* Ta₅WCN₅ in Pm, #6: WC DOS near EF (about ±0.4 eV) 0.163 states/eV per atom
* YRhAl₄Ge₂ in R3̄m, #166, (112̄0)-oriented surface, 8.2 Å thin film: r2SCAN DOS near EF (about ±0.2 eV) 0.356 states/eV per atom
* BaAg₂SnSeS₂Te in P1, #1: PBEsol enthalpy of mixing ΔH_mix from the P1 end members BaAg₂SnSe₃Te and BaAg₂SnS₃Te 1.967 meV atom⁻¹
* CoPt5 in Cmmm, (010) surface, 5.8 Å film: HSE06 work function 5.55 eV
* Ag₂ZnSiS₄ in Pmn2₁, #31: DD-r2SCANH calculated largest eigenvalue gap in the neighborhood of the Fermi level 2.998 eV, calculated energy separation between the highest filled and lowest empty states 2.998 eV; vs experiment: Ag2ZnSiS4 (monoclinic, Pc): band gap 3.28 eV (direct)
* ScHf₂Si₂ in P4/mbm, #127, point defect As(Si), 1-in-12 replacement: PBEsol DOS near EF (about ±0.4 eV) 0.781 states/eV per atom
* Ti₆CoCu in I4/mmm, #139, (100)-oriented surface, 6.3 Å thin film: r2SCAN DOS near EF (about ±0.2 eV) 1.258 states/eV per atom
* UV2O6 in P-31m, Nb substituting for V, 25% Nb: PBEsol a-axis length 5.001 angstrom, lattice parameter c 4.838 angstrom, doped-site bond distance d_avg, averaged over the 6 nearest neighbours 2.007 angstrom, lattice volume change on a per-atom basis 3.698 %
* alpha-cristobalite silicon dioxide in P4₁2₁2, #92, (001)-oriented surface, 8.8 Å thin film: r2SCAN surface energy γ 2.22 J/m^2; vs experiment: SiO2 (amorphous): mean surface energy 0.259 J/m² (296 K, surface enthalpy, dried precipitated silica gel, heat of solution calorimetry)
* MnNi₂Zn in Fm3̄m, #225: HISS calculated E_gap 0.00 eV
* YGaAl₂ in P4/mmm, #123, point defect Pb(Al), 1-in-16 replacement: HSE06 substitutional energy 0.61 eV
* Mg₂ZnO₃ in P4/nmm, #129, (100)-oriented surface, 9.0 Å thin film: PBEsol conduction band minimum below the vacuum level 3.52 eV
* CoAg3Cu2 in C2/m, (100) surface, 12.3 Å film: r2SCAN work function 4.26 eV
* Fr₄TlBr₅ in I4, #79, (100)-oriented surface, 11.3 Å thin film: r2SCAN surface energy γ 0.12 J/m^2
* La₃ZnIn₂ in P3̄m1, #164, (101̄0)-oriented surface, 9.4 Å thin film: HSE06 work function 3.16 eV
* La₂CoSi in R3m, #160, (112̄0)-oriented surface, 4.0 Å thin film: HSE06 (remark: doubtful: it includes the strain energy of another functional's geometry) surface energy γ 0.91 J/m^2
* Mg₃Y₃IrZn₂ in P6̄2m, #189: r2SCAN atomic volume 22.2 Å³ per atom
* Pb₄SeS₂ in C2/m, #12: HSE06 ΔHf -0.34 eV atom⁻¹
* Mg₃ScAlSiO₈ in Cm, #8: MACE-MPA-0+D3(BJ) (machine-learned potential) modulus of rigidity (Hill average) 67.36 GPa, aggregate Young's modulus Y (VRH) 177.5 GPa, maximum zone-centre phonon frequency ω_max of the modelled cell 979.9 cm-1, enthalpy of mixing ΔH_mix from the Cm end members Mg₃Sc₂SiO₈ and Mg₃Al₂SiO₈ 19.25 meV atom⁻¹, Poisson's ratio νH in the Hill approximation 0.318, polycrystalline longitudinal sound velocity 8.586 km s⁻¹
* ScHfIrRh in F4̄3m, #216: r2SCAN DOS near EF (about ±0.4 eV) 0.597 states/eV per atom
* Y₂Mo₂O₇ pyrochlore, point defect H(O) (next to 4 Y), 1-in-28 replacement: PBEsol DOS near EF (about ±0.4 eV) 0.329 states/eV per atom, spin polarisation of the electronic states near the Fermi level 70.04 %, net μ_spin per cell 16.91 Bohr magnetons, maximum site-projected spin moment 1.312 Bohr magnetons
* V₂MoS₆ in C2/m, #12, two-dimensional (2D) nanosheet, 1 ML: HSE06+D3(BJ) (remark: doubtful: it includes the strain energy of another functional's geometry) ΔHf -0.82 eV atom⁻¹
* SrBiO₃ in R3, #146: HSE06 calculated E_gap 3.03 eV
* ScAu₄Zn₃ in P4/mmm, #123, neutral point defect V(Zn) (site 3 of 3), pure-element reservoirs, 32-atom supercell: PET-OMat-S (machine-learned potential) E_form 0.62 eV